rhombohedral CaPtAuIn (space group R3m, rhombohedral) was studied in DFT-r2SCAN, where its density of states within about 0.2 eV of the Fermi level equals 0.414 states/eV per atom, its mean Fermi velocity equals 8.006 10⁵ m/s, its Drude plasma energy (mean over directions) equals 6.158 eV, its Drude plasma energy (in the basal plane) equals 6.935 eV, its Drude plasma energy (along c) equals 4.193 eV and its resistivity times mean free path, ρλ (mean over directions) equals 12.15 10⁻¹⁶ Ω m².
rhombohedral AlGaSnI₆ (space group R3, rhombohedral) (-0.5% [11̄00] uniaxial strain) was studied in TASK, where its calculated band gap equals 3.13 eV.